Task: estimate the scalar-relativistic r2SCAN result for an isolated pair of neutral F and Rb atoms (lowest electronic state found).
Answer: highest occupied orbital eigenvalue εH at 1 Å -3.10 eV, highest occupied orbital eigenvalue εH at 1.1 Å -3.07 eV, highest occupied orbital eigenvalue εH at 1.2 Å -3.09 eV, highest occupied orbital eigenvalue εH at 1.3 Å -3.25 eV, highest occupied orbital eigenvalue εH at 1.4 Å -3.68 eV and highest occupied orbital eigenvalue εH at 1.5 Å -4.25 eV

Task: estimate the PBE0-D3(BJ)/SMD//B3LYP-D4 result for the aqueous cleavage of the Ge-Sn bond of Ge(OH)3-SnH3 (a cluster model of GeSn) by F⁻ (3 further explicit waters, etchant at 1 mol/L, associative path) (remark: this method missed its lab check; the change with temperature is unreliable).
Answer: log₁₀(k_TST/s⁻¹) per bond (80 °C, [etchant] = 1 M) -5.2

Task: estimate the r2SCAN+rVV10 result for Ca-doped polar orthorhombic ZrO2 (Pca2₁) with Ca on 3.12% of cation sites and charge-compensating vacancies on 1.56% of O sites (+3% biaxial strain relative to the polar phase's (111) plane, lowest-energy orientation for this phase, one Zr31CaO63 SQS cell).
Answer: cell volume normalized per cation site 35.10 Å³ and mean of the two in-plane normal stresses (positive in tension) 7.6 GPa

Q: What does rev-vdW-DF2 give for adsorbed CCHCCHCO on Ni(111) (remark: this method missed its lab check)?
A: The E_form (ref. CH4(g), H2O(g), H2(g)) is 6.35 eV.

Task: estimate the r²SCAN result for interstitial H in amorphous In-Ga-Zn oxide (In:Ga:Zn = 3:1:1) (charge -1, as a hydroxyl whose O is bonded to Zn at 2.10 Å, In at 2.21 Å, In at 2.30 Å, with the next O 2.17 Å from H) (remark: a learned potential made the glass; this method's wavenumbers just missed their lab check).
Answer: O-H stretching frequency in the harmonic approximation 3684 cm^-1, O-H bond length 0.968 angstrom and Bader atomic charge of H 0.58 e

Q: What does scalar-relativistic r2SCAN give for an isolated neutral K–Bi atom pair (lowest-lying state found, unrestricted orbitals)?
A: The net number of unpaired spins at a separation of 1.3 Å is 0.00, the net number of unpaired spins at a separation of 1.4 Å is 0.00, the net number of unpaired spins at a separation of 1.5 Å is 0.00, the net number of unpaired spins at a separation of 1.6 Å is 0.00, the net number of unpaired spins at a separation of 1.8 Å is 0.00 and the net number of unpaired spins at a separation of 2 Å is 0.00.

Q: What does r²SCAN give for CdTe (F-43m) (in tension along [111], other stresses relaxed)?
A: The transverse strain along [1-10] at 1% tensile strain is -0.3 %, the transverse strain along [1-10] at 2.5% tensile strain is -0.7 %, the transverse strain along [1-10] at 5% tensile strain is -1.3 %, the transverse strain along [1-10] at 7.5% tensile strain is -1.9 %, the transverse strain along [1-10] at 10% tensile strain is -2.4 % and the transverse strain along [1-10] at 12.5% tensile strain is -2.8 %.

Task: estimate the r2SCAN-D4//ωB97X-D3(BJ) result for the gas-phase dissociative electron attachment e⁻ + SnH(OH)2 → Sn(OH)2⁻ + H (remark: not checked against measurements).
Answer: 0 K thermochemical threshold energy 0.41 eV

Task: estimate the optB88-vdW//r2SCAN+rVV10 result for MoOF4 adsorbed on AlN(0001) with 75% of the surface Al atoms bearing NH2 and 25% bearing NH3 (1.00 nm² supercell) (remark: not checked against measurements; includes a surface proton's move; the polar slab has an unscreened field).
Answer: E_ads of the molecule (negative = bound) -1.03 eV

Q: What does r2SCAN with HSE06 band edges give for interstitial titanium in Si2ON2 (Cmc2_1) (remark: a lower state may be missing; an unsure finite-size correction; such peaks were too low in GaN)?
A: The Eem (radiative h⁺ capture, initial charge +1) is 2.88 eV.

Q: What does r²SCAN give for an In atom (bonded to 6 O; 3.91 Å from the defect) (the lower in shift of 2 such) at an O vacancy holding one H (charge -1; as H on metal; the missing O was bonded to 2 In and 2 Zn; nearest metals In at 2.0 Å, Zn at 2.0 Å, In at 2.5 Å, Zn at 2.8 Å and Ga at 3.6 Å) in InGaZnO4 (amorphous) (remark: not checked against measurements; a learned potential made the glass; it may ionize in a larger cell; metals trap two of the electrons, and in HSE06 such forms are almost never as stable as charge +1; without the cell's charged background, about 0.2 eV higher per unit of positive charge; with the core hole its sign may differ)?
A: The In 1s binding energy shift without final-state effects, relative to the In average in the defect-free film is -0.12 eV and the initial-state indium 1s core-electron binding energy minus that of the same atom without the defect is 0.14 eV.

Task: estimate the ωB97X-D3(BJ) result for gaseous MoCl5(OMe2) (name: pentachloro(dimethyl ether)molybdenum).
Answer: charge on the Mo atom from Hirshfeld population analysis (HPA) 0.66 e, minimum Hirshfeld atomic charge q(Cl) -0.21 e, highest Hirshfeld charge on any Cl atom -0.12 e, Hirshfeld charge on the dimethyl ether ligand 0.17 e, Hirshfeld spin on Mo 0.79 and lowest Hirshfeld spin population (Nα − Nβ) on one Cl atom -0.01

Q: What does r2SCAN+rVV10 on rev-vdW-DF2 geometries give for an ordered monolayer of the carboxylic acid C9H18O2 (R-COOH → RCOO* + ½ H2, R = octyl) on bare (110)-oriented tantalum surface (4.35 molecules/nm², 1 per cell) (remark: not checked against measurements)?
A: The substrate workfunction (WF) before SAM deposition is 5.01 eV.

Task: estimate the GGA-PBEsol result for the band of the torsion of OH bonded to Mo (one mode per cell) at the reacting site after the step O-MoCl4* + H2O + H2O → O-MoCl3(OH)* + HCl + H2O (earlier: MoCl5 binds at O-H and loses Cl as HCl) on α-cristobalite SiO2(101) surface with 4.9 single silanol groups per nm² (cell area 1.6 nm²) (remark: not checked against measurements; the product may have lower forms).
Answer: absolute IR intensity A per cell (E-field perpendicular to the surface) 63 km/mol

Task: estimate the r2SCAN+rVV10 result for the etch step Cl2(g) → Cl (held as an anion, near the surface but with no covalent bond to it) + Cl (on the site's own Si and its neighbour Ge), with the surface's Si-Ge (the named bond) parted (the first reaction of Cl2 near the Si-Ge dimer bond of (*Ge)(*GeCl)(*Si)SiCl) on (100)-(2×1) Si0.5Ge0.5 with one Cl on each dimer atom (1.22 nm² surface cell) (remark: this method missed its lab check on barriers; another bond may react more easily; one random arrangement of the alloy).
Answer: forward activation barrier starting from the adsorbed reactant 0.53 eV, transition-state energy vs. reactants at infinite separation 0.33 eV, activation energy of the reverse reaction 0.62 eV and overall barrier (largest rise from any state to a later one) 0.53 eV

Task: estimate the PBE0-D3(BJ)//ωB97X-D3(BJ) result for the gas-phase dissociative ionization e⁻ + ZnEt(OiPr) → Zn(OiPr) + C2H5⁺ + 2 e⁻ (remark: not checked against measurements).
Answer: 0 K thermochemical threshold energy 10.99 eV

Q: What does HSE06 on r2SCAN geometries give for the extrinsic SF on (111) in BeSe (F-43m)?
A: The change in electron potential energy across the fault in the direction of the cation face is -0.009 eV.

Task: estimate the r2SCAN+rVV10 result for SiH3(NMe2) adsorbed on Si(111), with one CH3 on each top Si atom (coverage 0.87 × 10¹⁴ cm⁻², molecular state).
Answer: E_def,surf 0.00 eV, adsorbate deformation energy 0.00 eV, adsorbate-slab interaction energy, excluding deformation energies -0.36 eV and nonlocal correlation contribution to the adsorption energy (dispersion) -0.24 eV

Task: estimate the PBEsol on rescaled r2SCAN geometries result for H trapped at a vacancy in Mo (Im-3m) (remark: not checked against measurements).
Answer: log10 of the vacancy-to-host-atom ratio at which half of the hydrogen is trapped at 100 °C -16.1, log10 of the vacancy-to-host-atom ratio at which half of the hydrogen is trapped at 400 °C -9.3 and log10 of the vacancy-to-host-atom ratio at which half of the hydrogen is trapped at 800 °C -6.3

Q: What does r2SCAN+rVV10 give for polar orthorhombic Hf0.5Zr0.5O2 (space group 29) with a cation-site Ce fraction of 6.25% ((111) film, -2% biaxial strain, Hf15Zr15Ce2O64 SQS cell, single domain, axis 1 = long axis, axis 3 ∥ P (fluorite reference)) (remark: not checked against measurements)?
A: The elastic constant C44 is 92 GPa, the elastic constant C55 is 97 GPa and the elastic constant C66 is 134 GPa.

Q: What does RPBE ΔSCF on r2SCAN+rVV10 geometries give for a C atom (bonded to 2 H and 2 C; one of 2 alike) of intact adsorbed BuSH on clean (100)-oriented TiN surface (adsorption density 0.86 nm⁻²) (remark: its lab check passed, but had no case like this; the hole is probably overscreened in this small cell)?
A: The Fermi-referenced C 1s XPS binding energy calibrated to a single measured peak is 286.43 eV.

Task: estimate the r2SCAN-D4//ωB97X-D3(BJ) result for polar dissociation of [AlBr3]2(g) into AlBr3⁺ and AlBr3⁻ by electron impact (remark: not checked against measurements).
Answer: 0 K thermochemical threshold energy 9.78 eV

Task: estimate the ωB97X-D3(BJ) result for gaseous VO(NH2)⁻ (quartet, anion of: amidooxovanadium).
Answer: charge on the V atom from Hirshfeld population analysis (HPA) -0.11 e, charge on the O atom from Hirshfeld population analysis (HPA) -0.55 e, Hirshfeld fragment charge of the amide (NH2) ligand -0.34 e, Hirshfeld spin on V 3.03, Hirshfeld spin on O -0.08 and Hirshfeld spin population on the NH2 ligand 0.05

Task: estimate the r2SCAN on r2SCAN+rVV10 geometries result for a surface Ni atom (bonded to 4 Si, and to 2 C of the adsorbate; 0.2 Å above the adsorbate-free surface's top heavy atom) beside reacted MgCp2 (split into C5H5Mg (on Ni) and C5H5 (on Ni and Si)) on pristine NiSi(010) in the Pnma setting with b as the smallest lattice parameter (adsorption density 0.89 nm⁻²) (remark: the thin slab distorts; the surface is metastable, as it has a lower form; other products may be lower).
Answer: Bader charge on Ni in the ground state -0.39 e and net Bader charge of the core-ionized nickel atom, core-hole charge included -0.03 e

Q: What does HSE06 on r2SCAN geometries give for an extra Mo atom in amorphous Nb2O5 (charge +2, Fermi level at mid-gap, mean over cells' lowest sites) (remark: not checked against measurements; a learned potential made the glass)?
A: The dissolution energy with respect to a free Mo atom is -7.21 eV.

Q: What does ωB97X-D3(BJ) give for the reactant complex of the gas-phase ligand exchange Rh(CH2CHCH2)(CO)2 + AlCl3 → RhCl(CO)2 + Al(CH2CHCH2)Cl2 (singlet)?
A: The relative entropy at 298 K and 1 bar (vs. separated reactants) is -178.5 J/(mol K), the Rh–Al bond length (additional bond between the reactants) is 2.47 angstrom, the MBO(Rh–Al) for the additional bond between reactants 1 and 2 is 0.49 and the net Hirshfeld charge on the first reactant moiety is 0.41 e.

Task: estimate the rev-vdW-DF2 result for SiClF3* → SiF3* + Cl* on the Si-terminated Mo5Si3(110) surface.
Answer: silicon-chlorine distance in the activated complex (bond being broken) 2.19 angstrom, magnitude of the imaginary frequency at the transition state in the rigid-slab approximation 80 cm^-1, net Bader charge on the adsorbate in the activated complex -0.27 e and zero-point vibrational energy correction to the forward reaction barrier -0.02 eV

Task: estimate the r2SCAN-D4/SMD//B3LYP-D4 with 12 explicit outer waters result for the aqueous equilibrium HSO4⁻ ⇌ SO4²⁻ + H⁺ (ligand, in any protonation state: sulfate) (remark: the method's mean absolute error on like measurements is 2.0 log units).
Answer: pK_a at 25 °C 2.5

Task: estimate the CCSD(T)//ωB97X-D3(BJ) result for gaseous ZrClI (name: chloroiodozirconium) (remark: not checked against measurements; a ground state's spin is unsure).
Answer: adiabatic electron affinity (AEA) 1.66 eV

Q: What does ωB97M-V without VV10//ωB97X-D3(BJ) give for gaseous NiCl2(NH3) (name: amminedichloronickel) (remark: not checked against measurements)?
A: The static isotropic electronic polarizability α_iso is 10.1 Å³.

Task: estimate the HSE result for a Si vacancy near the interface of HfO2/SiO2 on Si0.75Ge0.25(001) strained to Si (1.7 Å into the Si0.75Ge0.25 from interface 1, the upper (001) face of Si0.75Ge0.25 against SiO2, at a site bonded to 1 Ge + 3 Si) (remark: one site in one model; a nearby site is lower; a lower state of another sort isn't counted; includes a wider rearrangement of the stack; this method missed its lab check).
Answer: U_eff (q = 0) 0.70 eV

Task: estimate the RPBE result for near-interface regular Hf–O bond, a-HfO2 on a-In2O3 (2.0 Å into the amorphous HfO2 from interface 1, total charge 0, reaction: Hf-O + H2O → Hf-OH + H-O) (remark: one path at one site in one model; the bonds that change differ from those named; may include a change elsewhere in the stack; not checked against measurements).
Answer: forward barrier height 1.08 eV, reverse reaction barrier 1.33 eV and EFS − EIS -0.25 eV